Calculated properties

We ran SevenNet-0+D3(BJ) (machine-learned potential) on rhombohedral Zn7S4Se3 (space group R3m, rhombohedral) (R3m-ordered, unlike-pair fraction 14%) and found that its V/N is 20.8 Å³ per atom. When tetragonal Zn4ThC4 (space group I4/m, tetragonal) is calculated with r²SCAN, the V/N is 12.9 Å³ per atom. We ran MACE-MPA-0 (machine-learned potential) on rhombohedral GaInPAs (space group R3m, rhombohedral) (+1.2% biaxial strain parallel to (0001)) and found that its V/N is 25.7 Å³ per atom. When monoclinic ordered Mg0.25Cd0.75Te (space group Cm, monoclinic) (+2.4% biaxial strain parallel to (010)) is calculated with GGA-PBEsol, the V/N is 34.6 Å³ per atom.